Q: What does HSE06+SOC give for holes in SrV2O6 (space group C2/c) (remark: The holes are so heavy that they may hop rather than move in bands, which the calculation assumes)?
A: The Seebeck coefficient at 900 K (doping 1e+18 per cm³) is 887 μV/K, the Seebeck coefficient at 900 K (doping 1e+19 per cm³) is 689 μV/K, the Seebeck coefficient at 900 K (doping 1e+20 per cm³) is 490 μV/K and the Seebeck coefficient at 900 K (doping 1e+21 per cm³) is 293 μV/K.

Task: estimate the r2SCAN+SOC result for p-type carriers in tetragonal LaOF.
Answer: Seebeck coefficient at 900 K (doping 1e+18 per cm³) 862 μV/K, Seebeck coefficient at 900 K (doping 1e+19 per cm³) 664 μV/K, Seebeck coefficient at 900 K (doping 1e+20 per cm³) 466 μV/K and Seebeck coefficient at 900 K (doping 1e+21 per cm³) 267 μV/K

Task: estimate the HSE06+SOC result for electrons in CuBS2 (space group P21).
Answer: Seebeck coefficient at 900 K (doping 1e+18 per cm³) -727 μV/K, Seebeck coefficient at 900 K (doping 1e+19 per cm³) -529 μV/K, Seebeck coefficient at 900 K (doping 1e+20 per cm³) -331 μV/K and Seebeck coefficient at 900 K (doping 1e+21 per cm³) -140 μV/K

Task: estimate the r2SCAN+SOC result for holes in half-Heusler TiPdSn (space group F-43m) (remark: The undoped crystal's own electrons and holes change the coefficient by 10 μV/K or more up to 10¹⁹ per cm³ at 600 K and up to 10²⁰ at 900 K, and the second set's often at heavier doping and lower temperature too. Those values, of which some even have their sign reversed, hang on the gap, and on giving electrons and holes the same relaxation time. HSE06 gives these bands a gap of 0.71 eV).
Answer: Seebeck coefficient at 900 K (doping 1e+18 per cm³) -9 μV/K, Seebeck coefficient at 900 K (doping 1e+19 per cm³) 82 μV/K, Seebeck coefficient at 900 K (doping 1e+20 per cm³) 348 μV/K and Seebeck coefficient at 900 K (doping 1e+21 per cm³) 206 μV/K

Q: What does HSE06+SOC give for p-type carriers in SnICl (space group #62)?
A: The Seebeck coefficient at 900 K (doping 1e+18 per cm³) is 773 μV/K, the Seebeck coefficient at 900 K (doping 1e+19 per cm³) is 575 μV/K, the Seebeck coefficient at 900 K (doping 1e+20 per cm³) is 376 μV/K and the Seebeck coefficient at 900 K (doping 1e+21 per cm³) is 179 μV/K.

Q: What does HSE06+SOC give for p-type carriers in Sr2ScO3F (space group #129)?
A: The Seebeck coefficient at 900 K (doping 1e+18 per cm³) is 751 μV/K, the Seebeck coefficient at 900 K (doping 1e+19 per cm³) is 553 μV/K, the Seebeck coefficient at 900 K (doping 1e+20 per cm³) is 356 μV/K and the Seebeck coefficient at 900 K (doping 1e+21 per cm³) is 182 μV/K.

Task: estimate the HSE06+SOC result for p-type carriers in Ba3Sn2O7 (space group #65).
Answer: Seebeck coefficient at 900 K (doping 1e+18 per cm³) 852 μV/K, Seebeck coefficient at 900 K (doping 1e+19 per cm³) 654 μV/K, Seebeck coefficient at 900 K (doping 1e+20 per cm³) 456 μV/K and Seebeck coefficient at 900 K (doping 1e+21 per cm³) 266 μV/K

Q: What does HSE06+SOC give for p-type carriers in LiBr·H2O (space group #63)?
A: The Seebeck coefficient at 900 K (doping 1e+18 per cm³) is 845 μV/K, the Seebeck coefficient at 900 K (doping 1e+19 per cm³) is 646 μV/K, the Seebeck coefficient at 900 K (doping 1e+20 per cm³) is 448 μV/K and the Seebeck coefficient at 900 K (doping 1e+21 per cm³) is 253 μV/K.